First-principles data

compound  symmetry  case  theory  remark  result
Hf₂ReS₅Te  No. 8  -  rev-vdW-DF2  -  formation energy -1.11 eV per atom
F₆NaRe  No. 166  -  DFT-r2SCAN  -  V/N 13.4 Å³ per atom
NiRh₄Si₂  No. 166  -  AM05  doubtful: it includes the strain energy of another functional's geometry  formation energy -0.63 eV per atom
Cd₂SSe₂Sn  No. 164  -  DFT-HSE06  doubtful: it includes the strain energy of another functional's geometry  formation energy -0.52 eV per atom
Co₃Fe₂Ni₂Pt  No. 25  -  DFT-r2SCAN  -  net spin moment 1.66 μB per atom
ordered MgZr₀.₇₅Ti₀.₂₅O₃  No. 123  at p = 2 GPa  DFT-PBEsol  -  directionally averaged hole effective mass (harmonic mean) 1.645 m_e
Au₂Bi₃  No. 194  -  PET-OMat-S (machine-learned potential)  without LO-TO splitting  highest optical phonon frequency at Γ 109 cm^-1
hexagonal lanthanum oxide  -  under biaxial strain of +1% in the (11-20) plane  DFT-PBEsol  -  strain energy Es 1.339 meV/atom; average in-plane stress (tensile positive) 1.500 GPa
Al₃EuMg  No. 119  -  DFT-HSE06  -  DOS within ~0.2 eV of EF 0.217 states/eV per atom; near-EF spin polarization -6.55 %; Voigt–Reuss–Hill shear modulus 40.92 GPa; E_VRH 96.97 GPa; stiffness matrix element C11 87.40 GPa; stiffness matrix element C12 30.90 GPa
Al₄FeSc₂Sn₂  No. 139  -  MACE-MPA-0 (machine-learned potential)  -  Voigt–Reuss–Hill shear modulus 40.10 GPa; E_VRH 104.1 GPa; stiffness matrix element C11 151.4 GPa; stiffness matrix element C12 51.88 GPa; stiffness matrix element C13 46.40 GPa; stiffness matrix element C33 180.6 GPa
Ca2Ti2As2OCl2  I4/mmm  +0.75% biaxial strain in the (001) plane  DFT-r2SCAN  -  DOS within ~0.2 eV of EF 0.245 states/eV per atom; near-EF spin polarization 56.59 %; highest spin magnetic moment among all atomic sites 0.638 Bohr magnetons
FeHfMnSi₂  No. 119  -  DFT (LDA)  without LO-TO splitting  highest optical phonon frequency at Γ 490 cm^-1